[PET-OMat-S+D3(BJ) (machine-learned potential)] La2TiN2Se2 [I4/mmm, No. 139]: bulk modulus B = 103 GPa